Computed values

monoclinic Ca5CdO6 (space group #8); r2SCAN; CBM effective mass: 0.44 m_0
rhombohedral Y2SnTiO6 (space group #155); r2SCAN (remark: doubtful); CBM effective mass: 4.55 m_0